First-principles data

amorphous phase of InGaZnO₄ (270 K/ps quench), Ga atom (bonded to 4 O; 3.36 Å from the defect) at interstitial H (charge +1; as a hydroxyl; nearest metals Ga at 2.3 Å, Ga at 2.5 Å, In at 3.2 Å, Ga at 3.4 Å and In at 3.5 Å) by r²SCAN (remark: such values missed their lab check; a learned potential made the glass; includes a lasting rearrangement of the glass) => C_Q(⁷¹Ga) 20.6 MHz, η_Q 0.67